Calculated properties

DFT-r2SCAN gives PdPtSi2 (P21/m) a unscreened plasma energy of free electrons of 4.98 eV, a least unscreened plasma energy over polarisations of 4.34 eV, a lowest plasmon of 20.06 eV, a sunlight absorbed by an opaque piece of 48 %, a daylight through a 10 nm film of 29 % and a width of hyperbolic range of 0.00 eV.
DFT-r2SCAN predicts that CeGa (Cmcm) (remark: metallic, and in good metals electrons carry most of the heat) has a bulk over shear modulus of 1.68, a longitudinal sound speed of 3.53 km/s, a transverse sound speed of 2.03 km/s, a mean sound speed of 2.26 km/s, a Debye temperature of 226 K and a minimum lattice thermal conductivity of 0.48 W/(m K).